First-principles data

bcc Fe (Im-3m); LDA; ΘD (elastic) 551.5 K [lab value: Debye temperature 457 K (single crystal, calorimetric, heat capacity Debye fit)]
Al3NAs2 (I-4m2, tetragonal); r²SCAN; ΘD (elastic) 485.4 K